DFT results

Q: What does a mean-field microkinetic model on optB88-vdW//rev-vdW-DF2 (worse than guessing on published processes) give for thermal ALD of rhodium on Rh(111) with [RhCl(CO)2]2 as the precursor, followed by CH3CH2I and then H2 (doses: 10 Pa for 2 s then 100 Pa for 10 s then 100 Pa for 10 s, with 5 s purges) (remark: this model missed its lab check; the model has no sink for the precursor's carbon, so any that stays limits growth; self-limited growth)?
A: The net growth per cycle (GPC) of Rh at 100 °C is 0.57 atoms/nm² and the net growth per cycle (GPC) of Rh at 200 °C is 4.5 atoms/nm².